First-principles data

Crystal; Case; Theory; Remark; Minimum W-Rh distance between adsorbate W and surface Rh [Å]; Minimum Cl-Rh distance between adsorbate Cl and surface Rh [Å]; Largest change in W–Cl bond distance upon adsorption [Å]
WCl6 on the bare rhodium (111) surface; coverage 1.01 per nm², intact; r2SCAN+rVV10; at best metastable, as a reacted form is lower in r2SCAN+rVV10; 2.55; 2.35; 0.278